DFT results

compound & functional & DOS near E$_{F}$ (about ±0.4 eV) [states/eV per atom] \\
\hline
A15 Nb$_{3}$Ge & HSE06 hybrid DFT & 0.925 \\